RPBE-D3//r2SCAN+rVV10 predicts that SOCl2 adsorbed on silanol-terminated α-quartz SiO2(0001), 9.7 geminal Si–OH nm⁻² (adsorbed as the whole molecule, 0.70 per square nanometre) (remark: the same calculation in r2SCAN+rVV10 missed its lab check) has an adsorption energy (negative if bound) of -0.29 eV.